First-principles data

Formula; Space group; System; Method; Remark; Result; experimental value
triclinic CuWO4; P-1, no. 2; Cr_W, 1 of 4 replaced; GAM; "not the ground state; doubtful: the moment doesn't fit the electron count, so bands are partly filled on this k-mesh"; "cell spin magnetic moment 1.118 Bohr magnetons; maximum atom-resolved spin moment 0.227 Bohr magnetons"; -
TiTa2Ru4Al(110) slab; P4/mmm, no. 123; 8.7 Å thin film; PBEsol; -; γ_surf 2.6 J/m^2; -
Pt2S3Se; -; Bi_Pt (site 3 of 3) in a sheet, 1 of 12 replaced; SCAN+rVV10; -; work function 5.3 eV; -
Zr3InN2; P63/mmc, no. 194; P_N, 1 of 12 replaced; HSE06; -; energy of substitution 1.9 eV; -
Zn3S2Te; Imm2, no. 44; -; PBEsol; -; atomic volume 22 Å³/atom; -
MgAgSb; I-4c2, no. 120; Bi_Sb, 1 of 8 replaced; HSE06; -; energy of substitution 0.4 eV; -
GaGeSb; P-3m1, no. 164; Si_Ge, 1 of 8 replaced; HSE06; -; energy of substitution 0.2 eV; -
Mn2SnS6; C2/m, no. 12; two-dimensional structure, 2 monolayers; rVV10; -; cleavage energy 0.4 J/m^2; -
Pd2In(010) slab; Pnma, no. 62; 6.3 Å thin film; PET-MAD-S 1.6 (machine-learned potential); -; γ_surf 1.4 J/m^2; -
Rb2CdZnF6; Fm-3m, no. 225; Hg_Cd, 1 of 4 replaced; r²SCAN; -; "E_onset (α = 10 μm⁻¹) 5.171 eV; reflectance (589 nm) 4.701 %; 589 nm refractive index 1.554; imaginary refractive index (589 nm) 0.000; 193 nm refractive index 1.726; imaginary refractive index (193 nm) 0.114"; -
NiPt(001) slab; I41/amd, no. 141; 5.7 Å thin film; HSE06; -; calculated band gap 0.0 eV; bulk Pt0.5Ni0.5 (alloy, disordered fcc, Fm-3m): band gap = 0 eV (a metal, no gap)
Ti2Al(010) slab; Pnma, no. 62; 9.0 Å thin film; HSEsol; -; calculated band gap 0.0 eV; -
MgZn2-type KAg2; -; Hf_K, 1 of 12 replaced; WC; -; DOS near EF (about ±0.4 eV) 0.379 states/eV per atom; -
YPd7; Fm-3m, no. 225; La_Y, 1 of 4 replaced; r²SCAN+SOC; -; DOS near EF (about ±0.4 eV) 1.012 states/eV per atom; -
Hf2ZrS4Se2; -; Nb_Zr in a sheet, 1 of 4 replaced; HSE06; -; E_vac − E_CBM 5.1 eV; -
Au2AgZn; P4/mmm; (110) surface, 4.2 Å film; BEEF-vdW; doubtful; work function 4.7 eV; -
InGa5TeSe2S3; Cm, no. 8; -; PBEsol+D3(BJ); doubtful: it includes the strain energy of another functional's geometry; alloy formation enthalpy from the Cm parent compounds InGa5TeSe5 and InGa5TeS5 3.626 meV atom⁻¹; -
Rh2Cu; P-3m1, no. 164; neutral V_Rh, 27 atoms per supercell; r²SCAN+D3(BJ); -; DOS near EF (about ±0.4 eV) 1.156 states/eV per atom; -
CaLaNi4Ge2(11-20) slab; P-6m2, no. 187; 10.2 Å thin film; HSE06; -; DOS near EF (about ±0.2 eV) 0.445 states/eV per atom; -
Ir5Pt(110) slab; P4/mmm, no. 123; 3.8 Å thin film; r²SCAN; -; "mean nearest-neighbour (NN) spacing 2.585 Å; film thickness measured between the outermost atomic centers 1.924 Å; separation of the closest pair of atoms 2.562 Å"; -
Mg2GaAl2; P2/m; (001) surface, 6.9 Å film; HSE06; doubtful: it includes the strain energy of another functional's geometry; γ_surf 0.8 J/m^2; -
Cd4ZnHgS6; Cm, no. 8; -; r²SCAN; -; "E_onset (α = 10 μm⁻¹) 2.847 eV; imaginary refractive index (589 nm) 0.233; 193 nm refractive index 2.365; imaginary refractive index (193 nm) 1.771"; -
La2Mn3ZnGe4; P-4m2, no. 115; -; LDA; -; "DOS near EF (about ±0.4 eV) 0.623 states/eV per atom; spin polarisation near the Fermi level -24.35 %; maximum atom-resolved spin moment 3.556 Bohr magnetons"; -
MgPt2Zn2Ga2; R-3m, no. 166; Al_Pt, 1 of 8 replaced; HSE06; -; energy of substitution 2.4 eV; -